DFT results

At the r2SCAN meta-GGA level, LaYO2Se (space group P21/m) shows an average second-order on-site IFC of La atoms of 200 N/m, an average second-order on-site IFC of Y atoms of 205 N/m, an average second-order on-site IFC of O atoms of 161 N/m and an average second-order on-site IFC of Se atoms of 68 N/m.

According to r2SCAN meta-GGA, Sc3C4 (scandium carbide) (space group P4/mnc) has an average second-order on-site IFC of Sc atoms of 183 N/m and an average second-order on-site IFC of C atoms of 346 N/m.

According to r2SCAN meta-GGA, Li2CoSnS4 (space group Pc) has an average second-order on-site IFC of Li atoms of 45 N/m, an average second-order on-site IFC of Co atoms of 142 N/m, an average second-order on-site IFC of Sn atoms of 231 N/m and an average second-order on-site IFC of S atoms of 127 N/m.

According to r2SCAN meta-GGA, alpha-dibismuth trimolybdenum dodecaoxide has an average second-order on-site IFC of Bi atoms of 166 N/m, an average second-order on-site IFC of Mo atoms of 802 N/m and an average second-order on-site IFC of O atoms of 236 N/m.

At the r2SCAN+rVV10 level, CsGd2Ag3Se5 (cesium gadolinium silver selenide) (space group Cmcm) shows an average second-order on-site IFC of Cs atoms of 33 N/m, an average second-order on-site IFC of Ag atoms of 50 N/m, an average second-order on-site IFC of Gd atoms of 105 N/m and an average second-order on-site IFC of Se atoms of 98 N/m.

At the r2SCAN+U+rVV10 level, trivanadium heptoxide (space group Pmmn) shows an average second-order on-site IFC of V atoms of 593 N/m and an average second-order on-site IFC of O atoms of 270 N/m.

According to r2SCAN meta-GGA, intermetallic Zr6CuBi2 (space group P-62m) has an average second-order on-site IFC of Zr atoms of 127 N/m, an average second-order on-site IFC of Cu atoms of 117 N/m and an average second-order on-site IFC of Bi atoms of 153 N/m.

According to r2SCAN meta-GGA, half-Heusler HfCoSb (space group F-43m) has an average second-order on-site IFC of Hf atoms of 206 N/m, an average second-order on-site IFC of Co atoms of 182 N/m and an average second-order on-site IFC of Sb atoms of 206 N/m.

According to r2SCAN+rVV10, ordered Mg0.25Hg0.75S (space group P-43m) has an average second-order on-site IFC of Mg atoms of 108 N/m, an average second-order on-site IFC of Hg atoms of 70 N/m and an average second-order on-site IFC of S atoms of 119 N/m.

At the r2SCAN+U level, CoMnO3 (space group R-3) shows an average second-order on-site IFC of Co atoms of 181 N/m, an average second-order on-site IFC of Mn atoms of 455 N/m and an average second-order on-site IFC of O atoms of 234 N/m.

At the r2SCAN meta-GGA level, PdSbTe (space group P213) shows an average second-order on-site IFC of Pd atoms of 113 N/m, an average second-order on-site IFC of Sb atoms of 113 N/m and an average second-order on-site IFC of Te atoms of 104 N/m.

At the r2SCAN+U level, MnV(PO4)2F2 (space group P-1) shows an average second-order on-site IFC of Mn atoms of 333 N/m, an average second-order on-site IFC of V atoms of 519 N/m, an average second-order on-site IFC of P atoms of 927 N/m, an average second-order on-site IFC of O atoms of 350 N/m and an average second-order on-site IFC of F atoms of 141 N/m.

At the r2SCAN meta-GGA level, La2AlN3 (space group C2/c) shows an average second-order on-site IFC of La atoms of 161 N/m, an average second-order on-site IFC of Al atoms of 340 N/m and an average second-order on-site IFC of N atoms of 177 N/m.

At the r2SCAN+rVV10 level, Ba5OSe4 (space group I4) shows an average second-order on-site IFC of Ba atoms of 72 N/m, an average second-order on-site IFC of O atoms of 41 N/m and an average second-order on-site IFC of Se atoms of 65 N/m.

At the r2SCAN+rVV10 level, CuInGa4Te8 (copper indium gallium telluride) (space group P-42m) shows an average second-order on-site IFC of Cu atoms of 68 N/m, an average second-order on-site IFC of In atoms of 119 N/m, an average second-order on-site IFC of Ga atoms of 118 N/m and an average second-order on-site IFC of Te atoms of 109 N/m.

According to r2SCAN+U, ZnFeRhO4 (space group Imma) has an average second-order on-site IFC of Zn atoms of 157 N/m, an average second-order on-site IFC of Fe atoms of 226 N/m, an average second-order on-site IFC of Rh atoms of 506 N/m and an average second-order on-site IFC of O atoms of 224 N/m.

At the r2SCAN meta-GGA level, MnV3S8 (manganese vanadium sulfide) (space group P63mc) shows an average second-order on-site IFC of Mn atoms of 162 N/m, an average second-order on-site IFC of V atoms of 154 N/m and an average second-order on-site IFC of S atoms of 129 N/m.

According to r2SCAN meta-GGA, rubidium carbodiimide (space group C2/m) has an average second-order on-site IFC of Rb atoms of 38 N/m, an average second-order on-site IFC of C atoms of 821 N/m and an average second-order on-site IFC of N atoms of 436 N/m.

At the r2SCAN meta-GGA level, CaTaO2N (space group Pmc21) shows an average second-order on-site IFC of Ca atoms of 112 N/m, an average second-order on-site IFC of Ta atoms of 452 N/m, an average second-order on-site IFC of O atoms of 188 N/m and an average second-order on-site IFC of N atoms of 278 N/m.

According to r2SCAN meta-GGA, cadmium hexacyanoruthenate(II) (space group P-31m) has an average second-order on-site IFC of Cd atoms of 101 N/m, an average second-order on-site IFC of Ru atoms of 574 N/m, an average second-order on-site IFC of C atoms of 689 N/m and an average second-order on-site IFC of N atoms of 602 N/m.

According to r2SCAN+rVV10, C4H6MnN6O3 (space group P21/c) has an average second-order on-site IFC of Mn atoms of 126 N/m, an average second-order on-site IFC of C atoms of 938 N/m, an average second-order on-site IFC of O atoms of 562 N/m, an average second-order on-site IFC of N atoms of 620 N/m and an average second-order on-site IFC of H atoms of 267 N/m.

According to r2SCAN meta-GGA, Heusler Ni2TiGa (space group Fm-3m) has an average second-order on-site IFC of Ni atoms of 80 N/m, an average second-order on-site IFC of Ti atoms of 166 N/m and an average second-order on-site IFC of Ga atoms of 143 N/m.

At the r2SCAN meta-GGA level, Y2Ge2O7 (space group P43212) shows an average second-order on-site IFC of Y atoms of 239 N/m, an average second-order on-site IFC of Ge atoms of 578 N/m and an average second-order on-site IFC of O atoms of 250 N/m.

At the r2SCAN meta-GGA level, AgAsSeS (space group Pm) shows an average second-order on-site IFC of Ag atoms of 29 N/m, an average second-order on-site IFC of As atoms of 139 N/m, an average second-order on-site IFC of Se atoms of 85 N/m and an average second-order on-site IFC of S atoms of 103 N/m.